{"formula": "wurtzite Al0.75Sc0.25N(0001) capacitor with B-terminated ZrB2(0001) electrodes under short-circuit boundary conditions", "case": "t = 8 cation layers, ordered zigzag chains of minority cations, ZrB2 (AlB2 type) strained to film, monodomain, abrupt interfaces", "xc": "LDA on r2SCAN+rVV10 geometries", "remark": "the same calculation in r2SCAN+rVV10 missed its lab check; includes any change in the interface's bonding", "n-type SBH difference between polarization states (away from minus toward the electrode) [eV]": -1.08}
{"formula": "a shorted capacitor of wurtzite Al0.67Sc0.33N (0001) between Ti(0001) electrodes", "case": "8 cation planes thick, ordered alloy with zigzag chains of the rarer cation, hcp Ti strained to fit the film, single domain", "xc": "spin-polarized r2SCAN+rVV10 on geometries relaxed without spin", "remark": "the same calculation in r2SCAN+rVV10 missed its lab check; an electrode reconstructed; an interface reacted; includes any change in the interface's bonding", "n-type SBH difference between polarization states (away from minus toward the electrode) [eV]": -0.27}
{"formula": "short-circuited Mo(110)/Pca2_1-Hf0.5Zr0.5O2(001)/Mo(110) heterostructure", "case": "8 cation planes thick, ordered alloy, bcc Mo strained to fit the film, abrupt single-domain model, polarization counted from cubic fluorite, with Al in place of all the outermost cations and 1/2 O removed for each outermost cation at its top interface, at the top electrode", "xc": "r2SCAN+rVV10", "remark": "this method missed its lab check; includes any change in the interface's bonding", "n-type SBH difference between polarization states (away from minus toward the electrode) [eV]": 1.75, "change in electron Schottky barrier height on polarization reversal, scaled to a thick film (P away from minus toward the electrode) [eV]": 2.21, "λ_eff [Å]": 0.179}
{"formula": "a shorted capacitor of wurtzite Al0.67Sc0.33N (0001) between Pt(111) electrodes", "case": "8 cation planes thick, ordered alloy with zigzag chains of the rarer cation, at +1% biaxial strain, fcc Pt strained to fit the film, abrupt single-domain model", "xc": "PBEsol with a finer k-mesh on r2SCAN+rVV10 geometries", "remark": "the same calculation in r2SCAN+rVV10 missed its lab check; includes any change in the interface's bonding", "n-type SBH difference between polarization states (away from minus toward the electrode) [eV]": -0.20}
{"formula": "wurtzite-structured AlN(0001) thin film with ruthenium (0001) top and bottom electrodes shorted together", "case": "12 cation planes thick, hcp Ru strained to fit the film, abrupt single-domain model", "xc": "LDA on r2SCAN+rVV10 geometries", "remark": "the same calculation in r2SCAN+rVV10 missed its lab check; sensitive to the k-mesh; includes any change in the interface's bonding", "n-type SBH difference between polarization states (away from minus toward the electrode) [eV]": -0.18}
{"formula": "shorted metal-insulator-metal capacitor with MoSi2(110) electrodes and a wurtzite AlN(0001) dielectric", "case": "8 cation planes thick, tetragonal MoSi2 strained to fit the film, abrupt single-domain model", "xc": "TASK on r2SCAN+rVV10 geometries", "remark": "the same calculation in r2SCAN+rVV10 missed its lab check; an electrode reconstructed; includes any change in the interface's bonding", "n-type SBH difference between polarization states (away from minus toward the electrode) [eV]": 0.09}
{"formula": "a shorted capacitor of tetragonal (P4mm) PbZr0.5Ti0.5O3 (001) between MoO2-ended SrMoO3(001) electrodes", "case": "17 cation planes thick, ending in PbO, ordered alloy, cubic perovskite SrMoO3 strained to fit the film, abrupt single-domain model", "xc": "PBEsol with a finer k-mesh on r2SCAN+rVV10 geometries", "remark": "the same calculation in r2SCAN+rVV10 missed its lab check; sensitive to spin; carriers spilled into the film in r2SCAN+rVV10, so barriers and fields reflect a pinned band edge, not the interface; includes any change in the interface's bonding", "n-type SBH difference between polarization states (away from minus toward the electrode) [eV]": 0.93}
{"formula": "short-circuited W(110)/Pca2_1-Hf0.5Zr0.5O2(001)/W(110) heterostructure", "case": "8 cation planes thick, ordered alloy, bcc W strained to fit the film, abrupt single-domain model, polarization counted from cubic fluorite, with W in place of all the outermost cations and 1 O added for each outermost cation at its top interface, at the top electrode", "xc": "r2SCAN+rVV10", "remark": "this method missed its lab check; includes any change in the interface's bonding", "n-type SBH difference between polarization states (away from minus toward the electrode) [eV]": 0.89, "change in electron Schottky barrier height on polarization reversal, scaled to a thick film (P away from minus toward the electrode) [eV]": 0.94, "λ_eff [Å]": 0.076}
{"formula": "(001)-oriented SrVO3/P4mm-PbTiO3/SrVO3 heterostructure with SrO-terminated electrodes under short-circuit boundary conditions", "case": "TiO2-terminated film of 17 cation planes, cubic perovskite SrVO3 electrodes coherently strained to the film, sharp interfaces, monodomain", "xc": "spin-polarized r2SCAN+rVV10 on geometries relaxed without spin", "remark": "the same calculation in r2SCAN+rVV10 missed its lab check; sensitive to spin; carriers spilled into the film in r2SCAN+rVV10, so barriers and fields reflect a pinned band edge, not the interface; includes any change in the interface's bonding", "n-type SBH difference between polarization states (away from minus toward the electrode) [eV]": 1.62}
{"formula": "Pca2_1 HfO2(001) ferroelectric capacitor with Si-terminated CoSi2(001) electrodes under short-circuit boundary conditions", "case": "film thickness 8 cation planes, fluorite-structured CoSi2 strained in-plane to match the film, atomically sharp interfaces, single-domain state, P measured from cubic fluorite", "xc": "PBEsol on r2SCAN+rVV10 geometries", "remark": "the same calculation in r2SCAN+rVV10 missed its lab check; the electrode is strained by up to 5.6%; includes any change in the interface's bonding", "n-type SBH difference between polarization states (away from minus toward the electrode) [eV]": 0.08}
{"formula": "wurtzite Zn0.67Mg0.33O(0001) capacitor with short-circuited Ir(111) electrodes", "case": "8 cation layers thick, ordered alloy with minority cations in zigzag chains, fcc Ir strained to match the film, abrupt interfaces, single domain", "xc": "r2SCAN+rVV10", "remark": "this method missed its lab check; a band edge is near the Fermi level in r2SCAN+rVV10, so carriers may spill into the film; includes any change in the interface's bonding", "n-type SBH difference between polarization states (away from minus toward the electrode) [eV]": -0.92, "change in electron Schottky barrier height on polarization reversal, scaled to a thick film (P away from minus toward the electrode) [eV]": -0.88, "λ_eff [Å]": -0.047}
{"formula": "wurtzite-phase Al0.67Sc0.33N (0001) layer between two grounded Ti-terminated TiN (111) contacts", "case": "8 cation planes thick, ordered alloy with zigzag chains of the rarer cation, at +2% biaxial strain, rock-salt TiN strained to fit the film, abrupt single-domain model", "xc": "r2SCAN+rVV10", "remark": "this method missed its lab check; includes any change in the interface's bonding", "n-type SBH difference between polarization states (away from minus toward the electrode) [eV]": -1.05, "change in electron Schottky barrier height on polarization reversal, scaled to a thick film (P away from minus toward the electrode) [eV]": -0.93, "λ_eff [Å]": -0.045}
{"formula": "wurtzite-phase Al0.67Sc0.33N (0001) layer between two grounded Al-terminated CoAl (001) contacts", "case": "t = 8 cation layers, ordered zigzag chains of minority cations, CoAl (CsCl type) strained to film, monodomain, abrupt interfaces", "xc": "RPBE on r2SCAN+rVV10 geometries", "remark": "the same calculation in r2SCAN+rVV10 missed its lab check; sensitive to spin; includes any change in the interface's bonding", "n-type SBH difference between polarization states (away from minus toward the electrode) [eV]": -0.82}
{"formula": "short-circuited Pt(001)/BaTiO3(001)/Pt(001) capacitor with a tetragonal P4mm film", "case": "17 cation layers, TiO2-terminated, -1% biaxial strain, fcc Pt strained to match the film, abrupt interfaces, single domain", "xc": "PBEsol on r2SCAN+rVV10 geometries", "remark": "the same calculation in r2SCAN+rVV10 missed its lab check; sensitive to the k-mesh; carriers spilled into the film in r2SCAN+rVV10, so barriers and fields reflect a pinned band edge, not the interface; includes any change in the interface's bonding", "n-type SBH difference between polarization states (away from minus toward the electrode) [eV]": 0.66}
{"formula": "(001)-oriented SrRuO3/P4mm-PbTiO3/SrRuO3 heterostructure with RuO2-terminated electrodes under short-circuit boundary conditions", "case": "17 cation planes thick, ending in PbO, cubic perovskite SrRuO3 strained to fit the film, abrupt single-domain model, with Sr in place of all the outermost cations at its top interface, at the bottom electrode", "xc": "LDA on r2SCAN+rVV10 geometries", "remark": "the same calculation in r2SCAN+rVV10 missed its lab check; carriers spilled into the film in r2SCAN+rVV10, so barriers and fields reflect a pinned band edge, not the interface; sensitive to spin; a band edge is near the Fermi level in r2SCAN+rVV10, so carriers may spill into the film; includes any change in the interface's bonding", "n-type SBH difference between polarization states (away from minus toward the electrode) [eV]": 0.90}
{"formula": "a shorted capacitor of wurtzite Al0.67Sc0.33N (0001) between Zr-ended ZrN(111) electrodes", "case": "8 cation planes thick, ordered alloy with zigzag chains of the rarer cation, rock-salt ZrN strained to fit the film, abrupt single-domain model", "xc": "TASK on r2SCAN+rVV10 geometries", "remark": "the same calculation in r2SCAN+rVV10 missed its lab check; includes any change in the interface's bonding", "n-type SBH difference between polarization states (away from minus toward the electrode) [eV]": 0.43}
{"formula": "wurtzite AlN(0001) capacitor with N-terminated WN(0001) electrodes under short-circuit boundary conditions", "case": "monodomain ferroelectric 8 cation layers thick, NiAs-type WN constrained to its in-plane lattice, abrupt interfaces", "xc": "LDA on r2SCAN+rVV10 geometries", "remark": "the same calculation in r2SCAN+rVV10 missed its lab check; an electrode reconstructed; sensitive to spin; includes any change in the interface's bonding", "n-type SBH difference between polarization states (away from minus toward the electrode) [eV]": -0.08}
{"formula": "(001)-oriented SrIrO3/P4mm-KNbO3/SrIrO3 heterostructure with SrO-terminated electrodes under short-circuit boundary conditions", "case": "NbO2-terminated film of 17 cation planes, cubic perovskite SrIrO3 electrodes coherently strained to the film, sharp interfaces, monodomain", "xc": "PBEsol with a finer k-mesh on r2SCAN+rVV10 geometries", "remark": "the same calculation in r2SCAN+rVV10 missed its lab check; sensitive to the k-mesh; carriers spilled into the film in r2SCAN+rVV10, so barriers and fields reflect a pinned band edge, not the interface; includes any change in the interface's bonding", "n-type SBH difference between polarization states (away from minus toward the electrode) [eV]": 0.48}
{"formula": "wurtzite ZnO(0001) capacitor with short-circuited Ir(111) electrodes", "case": "monodomain ferroelectric 8 cation layers thick, fcc Ir constrained to its in-plane lattice, abrupt interfaces", "xc": "PBEsol on r2SCAN+rVV10 geometries", "remark": "the same calculation in r2SCAN+rVV10 missed its lab check; carriers spilled into the film in r2SCAN+rVV10, so barriers and fields reflect a pinned band edge, not the interface; includes any change in the interface's bonding", "n-type SBH difference between polarization states (away from minus toward the electrode) [eV]": -0.81}
{"formula": "a shorted capacitor of wurtzite AlN (0001) between Ta(110) electrodes", "case": "8 cation planes thick, bcc Ta strained to fit the film, abrupt single-domain model", "xc": "TASK on r2SCAN+rVV10 geometries", "remark": "the same calculation in r2SCAN+rVV10 missed its lab check; includes any change in the interface's bonding", "n-type SBH difference between polarization states (away from minus toward the electrode) [eV]": -0.80}
{"formula": "zero-bias junction of FE ZrO2(111) (Pca2_1) with N-terminated MoN(0001) on both sides", "case": "MFM stack with abrupt interfaces, single-domain FE of 6 cation layers, NiAs-type MoN strained to the FE lattice, P counted from nonpolar cubic fluorite", "xc": "RPBE on r2SCAN+rVV10 geometries", "remark": "the same calculation in r2SCAN+rVV10 missed its lab check; an electrode reconstructed; includes any change in the interface's bonding", "n-type SBH difference between polarization states (away from minus toward the electrode) [eV]": 0.26}
{"formula": "a shorted capacitor of tetragonal (P4mm) BaTiO3 (001) between Ir(001) electrodes", "case": "17 cation planes thick, ending in TiO2, fcc Ir strained to fit the film, abrupt single-domain model", "xc": "PBEsol on r2SCAN+rVV10 geometries", "remark": "the same calculation in r2SCAN+rVV10 missed its lab check; carriers spilled into the film in r2SCAN+rVV10, so barriers and fields reflect a pinned band edge, not the interface; includes any change in the interface's bonding", "n-type SBH difference between polarization states (away from minus toward the electrode) [eV]": 0.59}
{"formula": "zero-bias junction of FE Hf0.5Zr0.5O2(001) (Pca2_1) with Ti-terminated TiN(111) on both sides", "case": "8 cation monolayers, chemically ordered, rocksalt TiN epitaxially strained to the ferroelectric, atomically sharp interfaces, monodomain, P referenced to the Fm-3m fluorite phase", "xc": "PBEsol on r2SCAN+rVV10 geometries", "remark": "the same calculation in r2SCAN+rVV10 missed its lab check; includes any change in the interface's bonding", "n-type SBH difference between polarization states (away from minus toward the electrode) [eV]": 0.27}
{"formula": "a shorted capacitor of tetragonal (P4mm) PbTiO3 (001) between Pt(001) electrodes", "case": "25 cation planes thick, ending in PbO, fcc Pt strained to fit the film, abrupt single-domain model", "xc": "PBEsol with a finer k-mesh on r2SCAN+rVV10 geometries", "remark": "the same calculation in r2SCAN+rVV10 missed its lab check; includes any change in the interface's bonding", "n-type SBH difference between polarization states (away from minus toward the electrode) [eV]": 0.33}